Calculated properties

crystal; system; method; distance between the central Si and the leaving As [Å]; new-bond length d(Si–O) [Å]; new bond–leaving group bond angle [deg]
first intermediate in the aqueous cleavage of the Si-As bond of SiF3-AsH2 (a cluster model of arsenic-doped silicon) by OH⁻; "3 further explicit waters, etchant at 1 mol/L, associative path; at this point: adduct"; B3LYP-D4/C-PCM; 2.384; 1.684; 121